{"formula": "(11-20) hexagonal AlZr surface", "sg": "P-6m2, #187", "case": "9.2 Å film", "xc": "SevenNet-0 (machine-learned potential)", "remark": "doubtful", "surface energy [J/m2]": 1.38}
{"formula": "Zr5CN4", "sg": "C2/m", "case": "(100) surface, 4.7 Å film", "xc": "WC", "remark": "doubtful: it includes the strain energy of another functional's geometry", "surface energy [J/m2]": 3.12}
{"formula": "MoP", "sg": "P-6m2", "case": "(11-20) surface, 14.6 Å film", "xc": "SevenNet-l3i5 (machine-learned potential)", "surface energy [J/m2]": 1.68}
{"formula": "(11-20) trigonal Al3AsSb2 surface", "sg": "P3m1, #156", "case": "10.6 Å film", "xc": "LAK", "remark": "doubtful: it includes the strain energy of another functional's geometry", "surface energy [J/m2]": 0.66}
{"formula": "(11-20) hexagonal AlCu surface", "sg": "P-6m2, #187", "case": "9.7 Å film", "xc": "EAM (force field)", "surface energy [J/m2]": 1.43}
{"formula": "stishovite (SiO2)", "sg": "P42/mnm", "case": "(100) surface, 10.5 Å film", "xc": "SevenNet-l3i5 (machine-learned potential)", "surface energy [J/m2]": 1.03, "measured": "SiO2 (phase not stated): mean surface energy 0.3 J/m²"}
{"formula": "GaAl4Sb5", "sg": "Imm2", "case": "(100) surface, 8.7 Å film", "xc": "PBEsol", "surface energy [J/m2]": 0.62}
{"formula": "(11-20) trigonal ordered Ga0.75Al0.25N surface", "sg": "P3m1, #156", "case": "7.9 Å film", "xc": "rev-vdW-DF2", "remark": "doubtful: it includes the strain energy of another functional's geometry", "surface energy [J/m2]": 2.10}
{"formula": "(10-11) ilmenite-type lithium niobate surface", "sg": "R-3, #148", "case": "8.7 Å film", "xc": "vdW-DF2", "remark": "doubtful: it includes the strain energy of another functional's geometry", "surface energy [J/m2]": 0.89}
{"formula": "CuGaAsBr", "sg": "R3m", "case": "(11-20) surface, 8.1 Å film", "xc": "BLYP", "remark": "doubtful: it includes the strain energy of another functional's geometry", "surface energy [J/m2]": 0.21}
{"formula": "(11-20) rhombohedral YSc2AlN4 surface", "sg": "R3m, #160", "case": "4.8 Å film", "xc": "LDA", "remark": "doubtful: it includes the strain energy of another functional's geometry", "surface energy [J/m2]": 2.62}
{"formula": "Ga2BAs3", "sg": "Imm2", "case": "(100) surface, 7.6 Å film", "xc": "r²SCAN", "remark": "doubtful: it includes the strain energy of another functional's geometry", "surface energy [J/m2]": 0.69}